According to r²SCAN+rVV10, initially bare rutile TiO2(110), after adsorbing 0.9 HBr per nm² (1.15 nm² cell) (remark: sensitive to the slab's thickness) has a highest occupied level of the slab's upper half (relative to vacuum) of -7.65 eV and a lowest unoccupied level of the slab's upper half (relative to vacuum) of -5.38 eV. At the transition-state theory on r²SCAN+rVV10 level, the reaction N-H* + SiH2Cl2 → N-SiH2Cl* + HCl (first ligand exchange) on AlN(10-10), with one NH2 on each top Al and one H on each top N (0.93 nm² cell) (remark: this method missed its lab check on barriers; a barrierless path may exist; a higher saddle may lie on the way; the saddle may be that of another motion) shows a log10 of the rate of crossing the barrier in s⁻¹ (from the gas at 1 Torr, per free site, 100 °C) of -4.1, a log10 of the rate of crossing the barrier in s⁻¹ (from the gas at 1 Torr, per free site, 200 °C) of -3.1, a log10 of the rate of crossing the barrier in s⁻¹ (from the gas at 1 Torr, per free site, 300 °C) of -2.4, a log10 of the rate of crossing the barrier in s⁻¹ (from the gas at 1 Torr, per free site, 400 °C) of -1.9, a log10 of the rate constant of crossing the barrier in s⁻¹ (from the adsorbed state, 100 °C) of -3.1 and a log10 of the rate constant of crossing the barrier in s⁻¹ (from the adsorbed state, 200 °C) of 0.5. At the transition-state theory on rev-vdW-DF2//r²SCAN+rVV10 level, the reaction Mo(cht)(CO)3 → Mo(cht)(CO)2* + CO* (Mo(cht)(CO)3 = tricarbonyl(cycloheptatriene)molybdenum) at a full inhibitor layer of 3-hexyne (bound by hexyne → C6H9* + ½ H2; 3.4 per nm²), less one molecule per cell, on bare W(110) (1.48 nm² cell, gas at 10 Pa) (remark: not checked against measurements; a spectator ligand has slipped on or left its metal; from a constrained structure, not a true saddle; the rate leaves out the wait in a deeper state, so may be far too fast; the top may be a constrained point on the way into the layer; with estimated vibrations) shows a log10 of the net rate per site in s⁻¹, ignoring competing reactions (150 °C) of -2.3, a log10 of the net rate per site in s⁻¹, ignoring competing reactions (250 °C) of -2.8 and a log10 of the net rate per site in s⁻¹, ignoring competing reactions (350 °C) of -3.1. At the r²SCAN+rVV10 level, the reaction O-H* + O-SiH3* → (O)2SiH2* + H2 (later ligand exchange; following O-H* + SiH3(NiPr2) → O-SiH3* + HNiPr2; the grafted Si is bonded to one O of the surface) on non-crystalline SiO2 with 4.1 surface OH per nm² (A = 1.45 nm² per surface cell) (remark: this method missed its lab check on barriers; one patch of a glass that a learned potential made) shows an activation barrier of 1.16 eV and a reverse barrier (from the adsorbed products) of 1.95 eV. At the RPBE//rev-vdW-DF2 level, the reaction Ru(tmm)(CO)2* → Ru(CO)2* + tmm* on Al-terminated RuAl(100) (tmm: trimethylenemethane) (remark: this method puts whole depositions too far uphill; a bond is so stretched that an adsorbate may be little more than its pieces) shows a reaction energy (each species adsorbed separately) of -0.54 eV. At the ωB97M-V//ωB97X-D3(BJ) level, the gas-phase ion-pair formation e⁻ + MoMeF2 → MoMeF⁺ + F⁻ + e⁻ (remark: not checked against measurements) shows a thermochemical threshold energy at 0 K of 10.06 eV. At the LAK level, CaPd2Si2 (I4/mmm) (structure optimized with r2SCAN) shows a mean Fermi velocity of 6.45 ×10⁵ m/s. At the ωB97M-V//ωB97X-D3(BJ) level, TaF2(OH)⁻(g) → TaF2⁻(g) + OH(g) (remark: not checked against measurements; a ground state's spin is unsure) shows a dissociation energy at 0 K of 4.60 eV. At the r²SCAN+rVV10 level, a C atom (in C6H16NSi; bonded to H, N and 2 C; one of 2 alike) of reacted SiH3(NiPr2) (split into C6H16NSi (on O) and H (on Mo)) on Mo(110), with half a layer of O in threefold hollows (2×1) (coverage 0.89 per nm²) (remark: other products may be lower) shows a bond length C-H of 1.09 Å, a bond length C-N of 1.48 Å, a shortest bond length C-C of 1.52 Å, a longest bond length C-C of 1.53 Å and a height above the adsorbate-free surface's top heavy atom of 3.0 Å. According to CCSD(T)//ωB97X-D3(BJ), the reaction SnCl(OH)2(g) + e⁻ → SnCl(OH)⁺(g) + OH(g) + 2e⁻ (remark: not checked against measurements) has a thermochemical threshold energy at 0 K of 11.61 eV. At the transition-state theory on r²SCAN+rVV10 level, the reaction Si-F + NH3 → Si-NH2 + HF of one molecule with one Si-F bond in fluorinated silicate glass (SiOF) containing 7 at.% F (Si36F8O68 cell) (for a single 1.58 Å bond judged typical, the attacked silicon binding fluorine at 1.58 Å and three oxygen atoms at 1.61, 1.61 and 1.61 Å, the leaving fluorine binding 1 Si) (remark: not checked against measurements; the glass is a bond-switching model; may be several orders of magnitude too high; no tunnelling or back reaction) shows a log10 of the rate constant in s⁻¹ (once the molecule is beside the bond, 25 °C) of -8.2 and a log10 of the rate per bond in s⁻¹ (in equilibrium with the gas at 1 bar, 25 °C) of -8.5. At the CCSD(T)//ωB97X-D3(BJ) level, the O⁻ + ReO2(NH2)⁺ ion-pair channel of gas-phase ReO3(NH2) under electron impact (remark: not checked against measurements; some of this molecule's thresholds have a large triples correction) shows a thermochemical threshold energy at 0 K of 13.34 eV. According to PBEsol on r²SCAN+rVV10 geometries, a shorted capacitor of polar (Pca21) Hf0.5Zr0.5O2 (001) between N-ended WN(0001) electrodes (8 cation planes thick, ordered alloy, NiAs-type WN strained to fit the film, abrupt single-domain model, polarization counted from cubic fluorite) (remark: the same calculation in HSE06 missed its lab check; the electrode is strained by up to 7.2%; the relaxation didn't fully converge; an electrode reconstructed) has an electron barrier (interface that the polarization points away from) of 1.13 eV, an electron barrier (interface that the polarization points toward) of 2.48 eV, a hole barrier (interface that the polarization points away from) of 2.95 eV and a hole barrier (interface that the polarization points toward) of 1.60 eV. At the RPBE level, host Zn-O bond close to the interface of an amorphous Al2O3 film on amorphous InGaZn4O7 (0.2 Å into the amorphous Al2O3 from interface 1, total charge 0, reaction: Zn-O + H2 → Zn-H + H-O) (remark: one path at one site in one model; not checked against measurements) shows an energy of the initial state relative to the neutral site alone and H2 in the gas of 1.08 eV, an energy of the transition state relative to the neutral site alone and H2 in the gas of 2.56 eV and an energy of the final state relative to the neutral site alone and H2 in the gas of 2.31 eV. At the HISS + transition-state theory with r²SCAN prefactors level, V_O in low-density a-InGaZnO4 (4.75 g/cm³) (simulation cell of 168 atoms, sample ID 1) (remark: a learned potential made the glass; not checked against measurements) shows a log10 of the defect's diffusivity in cm²/s (charge +2, at 100 °C) of -23.8, a log10 of the defect's diffusivity in cm²/s (charge +2, at 200 °C) of -19.2, a log10 of the defect's diffusivity in cm²/s (charge +2, at 300 °C) of -16.2 and a log10 of the defect's diffusivity in cm²/s (charge +2, at 400 °C) of -14.0. According to RPBE//rev-vdW-DF2, anti-CdI2-type dititanium monoxide (remark: not checked against measurements) has a harmonic free energy of formation at 200 °C (from solid Ti and O2 gas at 1 bar) of -1.485 eV/atom, a harmonic free energy of formation at 300 °C (from solid Ti and O2 gas at 1 bar) of -1.449 eV/atom and a harmonic free energy of formation at 400 °C (from solid Ti and O2 gas at 1 bar) of -1.414 eV/atom. At the PBEsol on HSE06 geometries level, a zinc substitutional on gallium in beta-gallium sesquioxide (charge +1, spin 1, on the Ga site with 4 O at a mean 1.84 Å, about Cs symmetry, nucleus: Ga with 6 O at 1.93 to 2.09 Å, 3.36 Å from the atom with the most spin, mean of 2 alike) (remark: the isotropic part lacks core polarization) shows an isotropic ⁶⁹Ga hyperfine coupling a of -10.8 MHz and an axial ⁶⁹Ga hyperfine coupling b (A∥ = a + 2b) of 0.17 MHz. According to r²SCAN+rVV10//rev-vdW-DF2, CoCp(CO)2 adsorbed on Al/Co-terminated CoAl(110) (remark: the same calculation in rev-vdW-DF2 missed its lab check on binding energies; the program warned about an electronic state; the slab's lower magnetic state isn't used) has a harmonic free energy of adsorption at 10 Pa (200 °C) of -1.79 eV, a harmonic free energy of adsorption at 10 Pa (300 °C) of -1.49 eV and a harmonic free energy of adsorption at 10 Pa (400 °C) of -1.20 eV. According to RPBE on rescaled r²SCAN geometries, a free-standing 0.44 nm diameter [111] nanowire of RhAl (Pm-3m) (6 atoms per repeat, as Al3Rh3, 300 K, current along the wire) (remark: not checked against measurements; its moments gain little, and may vanish with more k-points) has a ballistic conductance of 1.86 G₀, a ballistic conductance per cross-sectional area of 0.911 ×10¹⁵ S/m², a ratio to the bulk's ballistic conductance per area of 2.14, a ratio to the bulk's conductivity (at the same constant relaxation time) of 1.08 and a share of the ballistic conductance in the majority spin channel of 54 %. At the r²SCAN on r²SCAN+rVV10 geometries level, the reaction Si-N + NH3 → Si-NH2 + H-N of one molecule with one Si-N bond in Hf2Si2O5N2 in the amorphous state (avg. over 3 typical bond sites) (remark: barely checked against measurements; a learned potential made the glass; probably about 0.2 eV too low, to judge by coupled cluster on molecules; the search is unsure in glasses with a metal; at some sites the attacked bond doesn't fully break; at some sites a higher saddle may lie on the way; at some sites it includes the molecule's move from another atom, where it may react more easily) shows an activation barrier (from the molecule's lowest state beside the bond) of 3.12 eV. At the a mean-field microkinetic model on RPBE//rev-vdW-DF2 (worse than guessing on published processes) level, the thermal Ir ALD process (precursor: Ir(C2H4)2(C5H5), reactant: N2H4, substrate: Ir(211)) (doses: 10 Pa for 2 s then 100 Pa for 10 s, with 5 s purges) (remark: this model missed its lab check; every site acts as a step edge in the model; the precursor already loosens a ligand as it lands; the model has no sink for the precursor's carbon, so any that stays limits growth; self-limited growth) shows a net Ir growth per cycle (300 °C) of 1.2 atoms/nm² and a net Ir growth per cycle (400 °C) of 0.79 atoms/nm². At the r²SCAN + T-matrix and Boltzmann transport level, O on P's site in zinc-blende GaP (F-43m) (charge +1, no free-carrier scattering, 1e20 defects/cm³, 300 K, relaxation-time approximation) (remark: this method missed its lab check on dopants that give free carriers; the defect's scattering is probably a little low) shows a phonon frequency (below which 50% of the heat is carried) of 1.7 THz and a phonon mean free path (below which 50% of the heat is carried) of 110 nm. According to r2SCAN meta-GGA, crystalline InGaZnO4 (R3m) at a substitutional Nb doping level of 3.1×10²¹/cm³ (In-site fraction 25%) (crystal with Ga and Zn in separate layers, periodic array of neutral dopants, at the undoped r2SCAN lattice, site symmetry 3m, no spin-orbit coupling) (remark: the same calculation in HSE06 missed its lab check; another form is close in energy, and other methods may prefer it; dopant states pin the Fermi level, so the carrier count is an estimate) has a computed change in the band gap on doping (between the host-like band edges) of 0.157 eV. According to PW6B95-D3(BJ)//ωB97X-D3(BJ), the gas-phase reaction Mo(MeCp)(CO)(NO) + SiH3OH → MoH(OSiH3)(MeCp)(CO)(NO) (second reactant: a molecular model of a lone silanol, in its smallest model; surface modeled: silica) (remark: not checked against measurements) has an activation enthalpy at 298 K (from separated reactants, singlet path) of -19.1 kJ/mol.